Calculated properties

When Ga3PAsSb [Cm] is calculated with SevenNet-0 (machine-learned potential), the Debye temperature derived from elastic moduli is 239.7 K.
When Ni2CuIn [P4/mmm, tetragonal] is calculated with GGA-PBEsol, the Debye temperature derived from elastic moduli is 387.9 K.
We ran GGA-PBEsol on MgBeZn2O4 [I-42m, tetragonal] and found that its Debye temperature derived from elastic moduli is 543.2 K.
We ran GGA-PBEsol on Hf2InO [R3m, rhombohedral] and found that its Debye temperature derived from elastic moduli is 265.9 K.
We ran GGA-PBEsol on LiYTe2 [P4/mmm, tetragonal] and found that its Debye temperature derived from elastic moduli is 241.4 K.
We ran PET-MAD-S 1.6 (machine-learned potential) on PtAg5 [P-6m2, hexagonal] and found that its Debye temperature derived from elastic moduli is 225.4 K.
We ran GGA-PBEsol on NbWO4 [Cmmm, orthorhombic] and found that its Debye temperature derived from elastic moduli is 573.6 K.
When TiTaAgC [R3m, rhombohedral] is calculated with GGA-PBEsol, the Debye temperature derived from elastic moduli is 339.1 K.
When Ag2HfSe3 [Imm2, orthorhombic] is calculated with rev-vdW-DF2, the Debye temperature derived from elastic moduli is 116.5 K.
When ordered Ge0.2Si0.8C [I-4m2, tetragonal] is calculated with GGA-PBEsol, the Debye temperature derived from elastic moduli is 1019 K.
We ran GGA-PBEsol on ScCuSSe [P3m1] and found that its Debye temperature derived from elastic moduli is 319.6 K.
When HfZrTi2N4 [Pmmm] is calculated with GGA-PBEsol, the Debye temperature derived from elastic moduli is 698.4 K.
We ran GGA-PBEsol on Ag2HgGeS4 [I-4, tetragonal] and found that its Debye temperature derived from elastic moduli is 203.3 K.
When Mg3O2Se [Cc, monoclinic] is calculated with SevenNet-l3i5 (machine-learned potential), the Debye temperature derived from elastic moduli is 370.6 K.
When Ta3Co [P4/mmm, tetragonal] is calculated with HSE, the Debye temperature derived from elastic moduli is 260.0 K.
When ordered Mg0.5Cd0.5Al2O4 [F-43m, cubic] is calculated with vdW-DF2, the Debye temperature derived from elastic moduli is 638.1 K.
When Rb3ZnF6 [P-1, triclinic] is calculated with GGA-PBEsol, the Debye temperature derived from elastic moduli is 154.2 K.
We ran DFT-LDA on ordered Ba0.25Ca0.75O [P4/mmm, tetragonal] and found that its Debye temperature derived from elastic moduli is 496.0 K.
We ran r²SCAN on MoSi2-type Zr2Pd [I4/mmm, tetragonal] and found that its Debye temperature derived from elastic moduli is 310.6 K.
When Sc2O2S [P-3m1, trigonal] is calculated with GGA-PBEsol, the Debye temperature derived from elastic moduli is 633.9 K.
When TaNiGa [P-6m2] is calculated with GGA-PBEsol, the Debye temperature derived from elastic moduli is 384.1 K.
When In6P5As [Pmm2] is calculated with PET-OMAD-S (machine-learned potential), the Debye temperature derived from elastic moduli is 279.0 K.
We ran GGA-PBEsol on BaCdOSe [P6_3mc, hexagonal] and found that its Debye temperature derived from elastic moduli is 216.2 K.
When HfZrNiSi3 [Amm2, orthorhombic] is calculated with GGA-PBEsol, the Debye temperature derived from elastic moduli is 394.1 K.